{"compound": "the reaction Mo((CH3)3CN)2(N(CH3)2)2* + O* → Mo(CH3C(CH2)(CH3)N)((CH3)3CN)(N(CH3)2)2* + OH* on Mo(321)", "method": "r2SCAN+rVV10//rev-vdW-DF2", "remark": "the same calculation in rev-vdW-DF2 missed its lab check", "energy barrier measured from the isolated adsorbed reactants [eV]": 1.79}
{"compound": "reaction Ru(EtCp)2* + O* → Ru(EtCp)* + cyclo[C(CH2CH3)(O)CHCHCHCH]* on Ru(0001)", "method": "rev-vdW-DF2", "remark": "this method missed its lab check; the path may rise further; only an estimate, as no saddle converged", "energy barrier measured from the isolated adsorbed reactants [eV]": 1.16}